Calculations on Li₃MgZn (202̄5) in No. 160 with r²SCAN yield a surface energy σ of 0.65 J/m^2.

With r²SCAN, we obtain for CN₇Ta₈ (100) in No. 225 a surface energy σ of 1.22 J/m^2.

Calculations on orthorhombic BiMnO₃ (100) with r²SCAN yield a surface energy σ of 0.69 J/m^2.

With r²SCAN, we obtain for Co₂GaGe in No. 225 a net magnetization of 0.36 μ_B/atom.